Calculated properties

Al-substituted anatase TiO2 with 2 Al on the Ti sublattice and 1 vacancy on the O sublattice per 8 f.u., lowest arrangement found, (101) film at -2% biaxial strain, space group P-1, the ideal anatase cell's axes by r2SCAN+rVV10 (remark: not checked against measurements; the anatase cell is partly reconstructed; functionals give different space groups; for one orientation of the dopants) -> lattice constant a 3.413 Å, cell length b 3.550 Å, c 10.460 Å, V/Z 30.87 Å^3, maximum lattice angle deviation from 90° 12.7 deg
gas-phase reaction NbCl5(PH3) → NbCl5 + PH3 by PBE0-D3(BJ) -> r(Nb-P), leaving ligand, reactant geometry 2.704 Å, total Mayer-Wiberg bond order to the leaving ligand 0.44, compliance-based force constant of the bond that breaks 76 N/m, Bader charge of the leaving ligand in the reactant 0.17 e, ΔE_elec for dissociation into unrelaxed fragments 103 kJ/mol
gaseous RhF(CO)2, name: dicarbonylfluororhodium by ωB97M-V//ωB97X-D3(BJ) -> ΔE_relax (cation, neutral geometry → cation geometry) -0.31 eV, anion relaxation energy (E_relaxed − E_neutral geometry) -0.41 eV
bare non-crystalline InGaZnO4, surface O atom (bonded to Ga and In, and to In of the adsorbate; 0.8 Å below the adsorbate-free surface's top heavy atom; one of 2 alike) beside reacted InEt3 (split into C4H10In (on O) and C2H5 (on In)), coverage 0.86 × 10¹⁴ cm⁻² by r2SCAN+rVV10 (remark: one small patch, and a learned potential made the glass; other products may be lower) -> O–Ga bond length 1.82 Å, O–In bond length 2.12 Å, surface–adsorbate O–In bond length 2.20 Å
gas-phase dissociation Zn(NEt2)⁺ → Zn + NEt2⁺ (rearranged) by ωB97M-V//ωB97X-D3(BJ) (remark: not checked against measurements; the ion is at best metastable) -> D(0 K) -1.62 eV
Ti(CH3NCH2)(N(CH3)2)Cl2 adsorbed on Si-terminated C54-TiSi2(111) by RPBE//rev-vdW-DF2 (remark: the same calculation in rev-vdW-DF2 missed its lab check) -> E_f [Ti(s)/CH4(g)/NH3(g)/HCl(g)/H2(g) references] 2.21 eV
NH2-terminated α-cristobalite SiO2(101) (4.9 NH2/nm²), band of the Si-N stretch of NH2 bonded to Si (mixed with the motion of the slab's own bonds; rock of NH2 bonded to Si; 2 modes per cell) at the reacting site before the step N-H* + HfCl4 → N-HfCl3* + HCl, cell area 1.6 nm² by r2SCAN+rVV10 (remark: not checked against measurements; one of several forms of this termination) -> per-cell infrared absorption intensity for light polarized normal to the surface 140 km/mol
tetragonal P42/nmc ZrO2 co-doped with Sc on 6.25% of cation sites and F on 3.12% of anion sites, relaxed lattice parameters and positions (zero stress), one Zr30Sc2O62F2 SQS, no configurational averaging by DFT (LDA) (remark: not checked against measurements) -> tr(ε∞)/3 5.48
clean W(110) compared with amorphous SiO2 with an OH density of 4.1 nm⁻², initial uptake of (cyclopentadienyl)tris(dimethylamido)hafnium after the inhibitor hexafluoroacetylacetone (enol) (100 Pa; a full layer wherever it stays), gas-phase precursor at a pressure of 10 Pa by transition-state theory on rev-vdW-DF2//r2SCAN+rVV10 (no better than guessing on published processes) (remark: this method missed its lab check on sticking probabilities; first steps on ideal surfaces, not a film's selectivity; one patch of a glass that a learned potential made; the slab has a lower form; this approach missed its lab check on selectivity; uptake on W(110) is rough) -> log10 uptake rate on W(110) minus log10 uptake rate on SiO2 at 150 °C -6.6, log10 uptake rate on W(110) minus log10 uptake rate on SiO2 at 250 °C -7.5, log10 uptake rate on W(110) minus log10 uptake rate on SiO2 at 350 °C -8.0
asymmetric 26.5° grain boundary (7 -12 4)/(-13 -6 2) (Σ19) in CsCl-type NiAl by DFT-r2SCAN (remark: not checked against measurements) -> grain boundary energy (γgb) 1.04 J/m2
diamond cubic Si, Pt-Al pair (Pt_Si–Al_Si), charge 0, spin 1/2, about C1 symmetry, nucleus: Si with 3 Si at 2.34 to 2.36 Å and 1 Pt at 2.35 Å, with the most spin by DFT-HSE06 (remark: the isotropic part lacks core polarization) -> isotropic hyperfine constant a(²⁹Si) -69.3 MHz, anisotropic part b of the silicon-29 hyperfine interaction (where A∥ = a + 2b) -25.6 MHz
wurtzite GaN, Co on the Ga site, charge 0, spin 2, about Cs symmetry, nucleus: N with 3 Ga at 1.94 to 1.95 Å and 1 Co at 1.96 Å, 1.96 Å from the atom with the most spin, mean of 3 alike by DFT-HSE06 -> smallest-magnitude principal value of the ¹⁴N hyperfine tensor 5.13 MHz, ¹⁴N A-tensor eigenvalue of intermediate magnitude 6.03 MHz, largest-magnitude principal value of the ¹⁴N hyperfine tensor 10.3 MHz, part of the ¹⁴N hyperfine constant a_iso due to core-electron spin polarization -2.29 MHz
Ti at the coincidence interface of Cu(111) with Ru(0001), most stable site, one solute atom per 0.72 nm², matched at 13:12 surface cells, rotated by 16.1°, Ru strained by -2.7% and -2.7% by DFT-r2SCAN (remark: an idealized interface, with no sites tried inside the Ru) -> r_min(Ti–Ru) measured from the solute 2.27 Å, r_min(Ti–Cu) measured from the solute 2.57 Å, atoms-in-molecules (AIM) charge of the Ti solute atom 1.38 e, site volume of the Ti solute from Voronoi tessellation 13.1 Å^3
hydroxylated HfO2 (monoclinic) (-111), 2.3 terminal + 2.3 bridging OH/nm^2, reaction O-H* + Ru(EtCp)(dmpd) → O-Ru(EtCp)* + Hdmpd (first ligand exchange; dmpd = 2,4-dimethylpentadienyl), 1.31 nm² surface cell by r2SCAN+rVV10 (remark: the saddle may be that of another motion) -> change in activation energy on including ZPE, with the adsorbed state as the initial state -0.04 eV, zero-point vibrational contribution to the energy of the activated complex, relative to the separated reactants -0.04 eV
bare RuAl(110), surface Al atom (bonded to 6 Ru and 3 Al, and to Cl of the adsorbate; level with the adsorbate-free surface's top heavy atom) beside reacted SiHCl3 (split into Cl2Si (on Ru), H (on Ru) and Cl (on Al and Ru)), coverage 1.00 per nm² by r2SCAN+rVV10 (remark: other products may be lower) -> min. Al-Ru bond distance 2.53 Å, max. Al-Ru bond distance 2.67 Å, length of the shortest aluminum–aluminum bond 2.92 Å, max. Al-Al bond distance 2.97 Å, surface–adsorbate Al–Cl bond length 2.43 Å
AlH3 + AlH3 fragmentation channel of gas-phase (AlH3)2 by B2GP-PLYP-D3(BJ)//ωB97X-D3(BJ) (remark: not checked against measurements) -> 0 K bond dissociation energy 1.44 eV
yttrium-doped wurtzite GaN (8.33% of cation sites), (0001) film, +2% biaxial strain, one Ga44Y4N48 SQS by r2SCAN+rVV10 -> volumetric mass density 5.855 g/cc, effective polar phonon frequency for E ⊥ c 507 cm^-1, c-axis effective polar phonon wavenumber 474 cm^-1
interstitial molecular N2 in amorphous In-Ga-Zn-O with In:Ga:Zn of 4:2:3, EC − EF = 0 eV, reference: N2(g) by DFT-HSE06 (remark: a learned potential made the glass; not checked against measurements; without dispersion) -> site-to-site standard deviation of the formation energy E_f in the 0 charge state (sites beside voids) 0.40 eV
clean TiN(100), reaction MoF6 → MoF5* + F* (dissociative adsorption), 1.16 nm² surface cell by r2SCAN+rVV10 (remark: a structure isn't fully relaxed; its electronic state is in doubt) -> change in activation energy on including ZPE, with the adsorbed state as the initial state 0.01 eV, zero-point vibrational contribution to the energy of the activated complex, relative to the separated reactants 0.01 eV
Heusler CuAuZn2 (Fm-3m), r2SCAN structure by DFT-HSE06 (remark: the lattice has imaginary phonons at 295 K in one or more functionals) -> ballistic-limit conductance per cross-sectional area, current crossing the (001) plane 0.932 ×10¹⁵ S/m², ballistic-limit conductance per cross-sectional area, current crossing the (110) plane 0.913 ×10¹⁵ S/m², ballistic-limit conductance per cross-sectional area, current crossing the (111) plane 0.952 ×10¹⁵ S/m²
Si2N2O in non-crystalline form, reaction Si-O + NH3 → Si-NH2 + H-O of one molecule with one Si-O bond, at the TS for a typical Si–O bond with length 1.64 Å and Si–O–Si angle 114°, attacked Si having 1 O and 3 N neighbors, leaving O having 2 Si by r2SCAN+rVV10 (remark: a learned potential made the glass; the attacked bond doesn't fully break) -> imaginary-mode wavenumber with the rest of the host held rigid 238 cm^-1, distance of the departing oxygen atom from the attacked silicon atom 2.09 Å, r(Si_attacked–N_molecule) 1.80 Å, distance between the attacking molecule's nitrogen and the transferring hydrogen 1.68 Å, distance between the leaving O and the transferred H 1.02 Å
wurtzite GaN with Hf replacing Ga at the 180° domain wall on (21-30), IDB* with kinks 2.5 u.c. apart, migration step = shift of the existing kinks, q = +1, A_wall = 87 Å² per defect by r2SCAN on r2SCAN+rVV10 geometries (remark: not checked against measurements; uncorrected for its images' field, which can attract the wall) -> defect binding energy at the domain wall, where positive values favour binding 0.112 eV, energy difference between the two domains (absolute value) 0.000 eV
parallel-stacked bilayer GaS in the AbbA BccB configuration, planes listed from the bottom, A/B/C for anions, doped via symmetric top and back gates, Fermi-Dirac smearing of 300 K, atomic coordinates frozen by rev-vdW-DF2 with spin-orbit coupling (remark: not checked against measurements) -> carrier fraction in layer 1 (counted from the bottom) at 3×10¹³ cm⁻² hole doping 0.49, carrier fraction in layer 2 (counted from the bottom) at 3×10¹³ cm⁻² hole doping 0.51, carrier fraction in layer 1 (counted from the bottom) at 1×10¹³ cm⁻² hole doping 0.49, carrier fraction in layer 2 (counted from the bottom) at 1×10¹³ cm⁻² hole doping 0.51, carrier fraction in layer 1 (counted from the bottom) at 0.3×10¹³ cm⁻² hole doping 0.49, carrier fraction in layer 2 (counted from the bottom) at 0.3×10¹³ cm⁻² hole doping 0.51
N on O's site in amorphous In-Ga-Zn oxide (In:Ga:Zn = 1:2:1), at an O site originally bonded to Zn at 1.99 Å, In at 2.16 Å, Ga at 2.18 Å, In at 2.23 Å by DFT-r2SCAN (remark: a learned potential made the glass; not checked against measurements, and a related check on crystals missed; a single hole may be bound too weakly; one site in one model) -> charge-state transition level (0/-) under the CBM 0.26 eV, charge-state transition level (0/-) referenced to the VBM 1.31 eV
XeF2 on an unsupported h-BN monolayer, intact molecule, surface coverage 0.74 nm^-2 by HSE06-D3//r2SCAN+rVV10 (remark: not checked against measurements; at best metastable, as a reacted form is lower in r2SCAN+rVV10) -> Ead (negative values indicate attraction to the surface) -0.27 eV
Rh2Si (Pnma), Si vacancy by r2SCAN + dilute-defect thermodynamics (remark: not checked against measurements) -> effective E_f of the defect in stoichiometric material at low T 1.49 eV
In-doped polar orthorhombic Hf0.5Zr0.5O2 (Pca2₁) with In on 18.8% of cation sites and charge-compensating vacancies on 4.69% of O sites, zero stress, single Hf13Zr13In6O61 SQS, single domain, axis 1 ∥ long axis, axis 3 ∥ P (fluorite reference) by DFT-r2SCAN (remark: not checked against measurements; the polar phase is strongly distorted; a more distorted form of the stress-free polar phase is lower) -> second-order elastic constant C11 339 GPa, second-order elastic constant C22 384 GPa, second-order elastic constant C33 368 GPa, second-order elastic constant C23 129 GPa, second-order elastic constant C13 102 GPa, second-order elastic constant C12 132 GPa
ZrBi (Cmcm), r2SCAN-optimized geometry with lattice parameters a < b < c by r2SCAN + spin-orbit coupling + Boltzmann transport with a constant mean free path (remark: the same calculation in r2SCAN missed its lab check) -> ordinary Hall effect (OHE) coefficient in a weak a-axis magnetic field at 295 K (negative for electrons) 8.15 ×10⁻¹⁰ m³/C, ordinary low-field Hall coefficient RH for B ∥ b at 295 K (negative for electrons) 8.91 ×10⁻¹⁰ m³/C, low-field ordinary Hall coeff. (295 K, B ∥ c, n-type negative) 8.77 ×10⁻¹⁰ m³/C, ordinary ⟨RH⟩ (295 K, B → 0, orientation average) 8.61 ×10⁻¹⁰ m³/C
dissociative electron attachment to gas-phase ICN yielding CI⁻ + N, parent molecule: cyanogen iodide by r2SCAN-D4//ωB97X-D3(BJ) (remark: not checked against measurements) -> thermodynamic threshold (T = 0 K) 6.15 eV
Co(0001) by RPBE -> d-band center of surface-layer Co relative to the Fermi level -1.36 eV
Mn-doped polar orthorhombic ZrO2 (Pca2₁) with Mn on 6.25% of cation sites and charge-compensating vacancies on 3.12% of O sites, relaxed lattice parameters and positions (zero stress), one Zr30Mn2O62 SQS, no configurational averaging by DFT-PBEsol (remark: not checked against measurements) -> a 5.245 Å, b-axis length 5.044 Å, lattice parameter c 5.096 Å
the reaction SiHF3* → SiHF2* + F* on Mo(321) by rev-vdW-DF2 (remark: not checked against measurements) -> ΔEr (each adsorbed species calculated separately) -2.20 eV